Compound  Symmetry  Method  Remark  Result
Cu2ZrSe3  C2/m  r²SCAN+rVV10  -  magnetic moment 0.0 μB per atom
Sc2Ti2O7  Fd-3m  r²SCAN  -  mass per unit volume 4.21 g/cm³; E_compound − E_competing phases 88 meV atom⁻¹; atomization energy per atom 6.86 eV per atom
Ba2InTaO6  Fm-3m  r²SCAN  -  mass per unit volume 7.73 g/cm³; E_compound − E_competing phases -71 meV atom⁻¹; atomization energy per atom 6.13 eV per atom
In₂AlN₃  No. 36  r²SCANh  without LO-TO splitting  top zone-centre optical mode 706 cm⁻¹